Simulation summary

When Cd4Se3Te in P-43m, no. 215 is calculated with HSE06, the calculated bandgap energy is 1.4 eV.
We ran evGW0 on diphosphorus tetrachloride in P-1, no. 2 and found that its calculated bandgap energy is 5.0 eV.
We ran r²SCAN on Hf3OZn in Cmcm, no. 63 and found that its G-modulus is 88 GPa and its Young's modulus E is 224 GPa.
We ran r2SCAN+U on PdCr2O6 in P42/mnm and found that its bulk elastic modulus is 242 GPa.
When Li3O6SbZn2 (1 3 1) in C2/m, no. 12 is calculated with r²SCAN, the surface formation energy is 0.9 J/m².
When delafossite CuFeO2 in R-3m is calculated with a test of r2SCAN+U's magnetic order (no splitting calculated) (remark: not an altermagnet), the average altermagnetic spin splitting (HSE06) is 0.000 eV.
We ran r²SCAN on Bi2CoZr6 in P-62m, no. 189 and found that its volume is 22 A^3/atom.
When Nb2CrB2 in P4/mbm is calculated with r²SCAN, the G-modulus is 202 GPa and the Young's modulus E is 483 GPa.